First-principles data

| compound | symmetry | system | method | result |
|---|---|---|---|---|
| AlGaInP3 | Imm2, orthorhombic | +1% (001) biaxial strain | PET-OMAD-S (machine-learned potential) | E_strained − E_unstrained 1.411 meV per atom; avg. in-plane stress (+ = tension) 1.029 GPa |
| ordered PbS0.5Se0.5 | P4/mmm, tetragonal | +2.4% (110) biaxial strain | PBEsol+SOC | E_strained − E_unstrained 13.57 meV per atom; avg. in-plane stress (+ = tension) 3.184 GPa |
| ordered Sc0.5Al0.5N | P4/mmm, tetragonal | +3% (100) biaxial strain | PET-MAD-S 1.6+D3(BJ) (machine-learned potential) | E_strained − E_unstrained 28.58 meV per atom; avg. in-plane stress (+ = tension) 14.75 GPa |
| WMoS2Se2 | P-6m2 | +3.6% biaxial strain in the (0001) plane, other dimensions held | rev-vdW-DF2 | E_strained − E_unstrained 37.69 meV per atom; avg. in-plane stress (+ = tension) 7.935 GPa |
| MoW2SnS8 | P3m1, trigonal | -2% strain applied along the [11-20] axis | r2SCAN+D3(BJ) | E_strained − E_unstrained 5.149 meV per atom; uniaxial stress (+ tensile, − compressive) -4.342 GPa |
| Cs2ZnS2 | Ibam | +1.5% biaxial strain in the (001) plane | SevenNet-l3i5 (machine-learned potential) | E_strained − E_unstrained 1.361 meV per atom; avg. in-plane stress (+ = tension) 0.422 GPa |
| ordered AlP0.25As0.5Sb0.25 | Pmm2, orthorhombic | +1.6% strain applied along the [100] axis | PET-MAD-S 1.6 (machine-learned potential) | E_strained − E_unstrained 1.742 meV per atom; uniaxial stress (+ tensile, − compressive) 1.463 GPa |
| beta-GaSe | P63/mmc | +1.2% biaxial strain in the (0001) plane | CHGNet 0.3.0+D3(BJ) (machine-learned potential) | E_strained − E_unstrained 1.510 meV per atom; avg. in-plane stress (+ = tension) 1.007 GPa |